{"formula": "LaMnSi", "sg": "P4/nmm", "case": "treated as non-magnetic", "xc": "DFT (PBEsol)", "density of states within about 0.4 eV of the Fermi level [states/eV per atom]": 1.304, "energy relative to the ferromagnetic start [meV per Mn atom]": 102.3}